## C_O with added F near the a-Al2O3/a-InGaZnO4 interface, 6.3 Å from interface 2 on the amorphous InGaZnO4 side
HSE06 results
remark: one site in one model
net spin polarization N↑ − N↓ in charge state +4: 1 μB
maximum Hirshfeld spin moment on a single atom (C), charge state +4: 0.53 μB

## bare RuAl (110) substrate, Cl atom (bonded to W) of intact adsorbed WOCl4, coverage 1.00 × 10¹⁴ cm⁻²
r2SCAN+rVV10 results
remark: at best metastable, as a reacted form is lower
r(Cl-W): 2.33 Å
height along the surface normal, measured from the adsorbate-free slab's topmost heavy atom: 4.5 Å

## N on O's site with added H near the interface of amorphous HfO2 on amorphous InGaZn4O7, 2.7 Å into the amorphous InGaZn4O7 from interface 1
r²SCAN results
remark: one site in one model; a metastable level in HSE06; the glass itself may hold the carrier; the passivant doesn't stay bonded at the defect; includes a wider rearrangement of the stack; its depth differs with its charge; the same calculation in HSE06 missed its lab check
(+4/+3) charge transition level above the VBM of amorphous InGaZn4O7: 1.13 eV
(+3/+2) charge transition level above the VBM of amorphous InGaZn4O7: 1.30 eV
(+2/+1) charge transition level above the VBM of amorphous InGaZn4O7: 0.03 eV

## rutile TiO2 with 2 Ti replaced by Ta and 2 O by N in a supercell of 8 formula units, energetically preferred among sampled configurations, mechanically free, P1 structure
PBEsol results
remark: not checked against measurements
calculated VBM–CBM gap: 1.74 eV